Calculated properties

[r2SCAN+rVV10] Zn₂Sn₂As₃P (Fmm2): density ρ = 5.34 g/cm3, signed distance to the hull of all other phases (positive above) = 5 meV atom⁻¹, cohesion energy = 3.13 eV atom⁻¹
[r2SCAN+U] Fe₂CrVO₆ (R3): density ρ = 5.13 g/cm3, signed distance to the hull of all other phases (positive above) = 17 meV atom⁻¹